Calculated properties

When TiNbMoAl (space group F-43m) is calculated with DFT (r2SCAN), the absorption of a small sphere in water (400 to 700 nm) is 9.8 μm²/μm³ and the absorption of a small sphere in water (700 to 1350 nm) is 3.8 μm²/μm³.
When ScSn (space group Pnma) is calculated with DFT (r2SCAN), the absorption of a small sphere in water (400 to 700 nm) is 13 μm²/μm³ and the absorption of a small sphere in water (700 to 1350 nm) is 6.9 μm²/μm³.
When HoPtGa (space group Pnma) is calculated with DFT (r2SCAN), the absorption of a small sphere in water (400 to 700 nm) is 21 μm²/μm³ and the absorption of a small sphere in water (700 to 1350 nm) is 6.4 μm²/μm³.
When ZrTaB$_{2}$ (space group Amm2) is calculated with DFT (r2SCAN), the absorption of a small sphere in water (400 to 700 nm) is 14 μm²/μm³ and the absorption of a small sphere in water (700 to 1350 nm) is 4.9 μm²/μm³.
When Ni$_{5}$Ga$_{2}$Te$_{4}$ (space group P-3m1) is calculated with r2SCAN+rVV10, the absorption of a small sphere in water (400 to 700 nm) is 17 μm²/μm³ and the absorption of a small sphere in water (700 to 1350 nm) is 5.5 μm²/μm³.
We ran DFT (r2SCAN) on Ta6GaAl (space group R-3) and found that its absorption of a small sphere in water (400 to 700 nm) is 13 μm²/μm³ and its absorption of a small sphere in water (700 to 1350 nm) is 5.1 μm²/μm³.
We ran DFT (r2SCAN) on YAu$_{7}$Al$_{5}$ (space group Imm2) and found that its absorption of a small sphere in water (400 to 700 nm) is 15 μm²/μm³ and its absorption of a small sphere in water (700 to 1350 nm) is 3.4 μm²/μm³.
We ran r2SCAN+rVV10 on Ni$_{2}$Te (space group P-3m1) and found that its absorption of a small sphere in water (400 to 700 nm) is 20 μm²/μm³ and its absorption of a small sphere in water (700 to 1350 nm) is 5.4 μm²/μm³.
We ran DFT (r2SCAN) on LaSiAs3 (space group Pbca) and found that its absorption of a small sphere in water (400 to 700 nm) is 8.1 μm²/μm³ and its absorption of a small sphere in water (700 to 1350 nm) is 12 μm²/μm³.
When RhPdBi (space group P4/nmm) is calculated with DFT (r2SCAN), the absorption of a small sphere in water (400 to 700 nm) is 16 μm²/μm³ and the absorption of a small sphere in water (700 to 1350 nm) is 3.1 μm²/μm³.
We ran DFT (r2SCAN) on Ni$_{2}$RhGe (space group Fmmm) and found that its absorption of a small sphere in water (400 to 700 nm) is 13 μm²/μm³ and its absorption of a small sphere in water (700 to 1350 nm) is 3.6 μm²/μm³.
When NiPdB (space group P21/m) is calculated with DFT (r2SCAN), the absorption of a small sphere in water (400 to 700 nm) is 15 μm²/μm³ and the absorption of a small sphere in water (700 to 1350 nm) is 5.4 μm²/μm³.
We ran DFT (r2SCAN) on TiRuAs (space group P-62m) and found that its absorption of a small sphere in water (400 to 700 nm) is 11 μm²/μm³ and its absorption of a small sphere in water (700 to 1350 nm) is 3.9 μm²/μm³.
We ran DFT (r2SCAN) on MgPd$_{4}$Cu$_{3}$ (space group P4/mmm) and found that its absorption of a small sphere in water (400 to 700 nm) is 20 μm²/μm³ and its absorption of a small sphere in water (700 to 1350 nm) is 4.8 μm²/μm³.
When La$_{2}$NiZn$_{7}$ (space group P-4m2) is calculated with DFT (r2SCAN), the absorption of a small sphere in water (400 to 700 nm) is 21 μm²/μm³ and the absorption of a small sphere in water (700 to 1350 nm) is 4.8 μm²/μm³.
We ran DFT (r2SCAN) on SrPdZn$_{4}$ (space group Pmma) and found that its absorption of a small sphere in water (400 to 700 nm) is 25 μm²/μm³ and its absorption of a small sphere in water (700 to 1350 nm) is 3.3 μm²/μm³.